1. wurtzite GaN (P6_3mc), beryllium–vacancy defect pair (Be_Ga–V_Ga), charge -1, spin 3/2, about C1 symmetry, nucleus: Ga with 4 N at 1.92 to 1.95 Å, 5.23 Å from the atom with the most spin: DD-PBE0 on HSE06 geometries (remark: the isotropic part lacks core polarization) Fermi contact term for ⁶⁹Ga -31.8 MHz, b(⁶⁹Ga) (axial hf term, A∥ = a + 2b) 0.26 MHz